Simulation summary

r²SCAN+rVV10 gives a free-standing (001) film of 6 cation layers cut from polar orthorhombic (Pca21) ZrO2 (polar axis c, 1×2 cell, with 2 × (OH⁻ added on the positive face and H⁺ added on the negative face), doped with 1 La for Zr and 1 interstitial H per 53 Å² cell, dopants in the outermost cation layer at the polarization's negative face) (remark: not checked against measurements; sensitive to the arrangement of H) a Δ[E_vac(+P face) − E_vac(−P face)] on doping of 0.38 eV.
r²SCAN+rVV10 gives a vacuum-separated Hf0.5Zr0.5O2 (100) slab containing 6 cation planes and constructed from the non-centrosymmetric orthorhombic structure (space group Pca2_1) (P along the c axis, layer-ordered Hf/Zr with one cation species per plane, (1×2) in-plane cell, bare surfaces, 2 In on Hf sites and 1 O vacancy per 51 Å², dopants at the film centre) (remark: not checked against measurements; the doped film is only metastable; includes a rearrangement of a face; its sign can depend on which middle layer the dopants took) a vacuum-level offset relative to its undoped value (high-E_vac face minus low-E_vac face, labelled prior to doping) of -0.38 eV.